formula & symmetry & theory & remark & result \\
\hline
La$_{3}$CuO$_{4}$N & C2/m & DFT (r2SCAN) & - & site magnetic moment (max.) 0.37 μB; J$_{s}$ 0.00 T; energy change from FM to the most stable non-FM ordering -46.2 meV per magnetic atom \\
Zr$_{3}$Ti$_{2}$Mn$_{3}$ & R3m & DFT (r2SCAN) & - & site magnetic moment (max.) 3.07 μB; J$_{s}$ 0.00 T; magnitude of the spin polarisation P at the Fermi energy 0.00 %; energy change from FM to the most stable non-FM ordering -48 meV per magnetic atom \\
NiCO$_{3}$·5H$_{2}$O & P1 & r2SCAN+rVV10 & the magnetic order is undecided & site magnetic moment (max.) 1.70 μB; J$_{s}$ 0.15 T; energy change from FM to the most stable non-FM ordering 0.0 meV per magnetic atom \\
Y$_{9}$C & P6$_{3}$/mcm & DFT (r2SCAN) & - & site magnetic moment (max.) 0.49 μB; J$_{s}$ 0.00 T; magnitude of the spin polarisation P at the Fermi energy 0.00 %; energy change from FM to the most stable non-FM ordering -50 meV per magnetic atom \\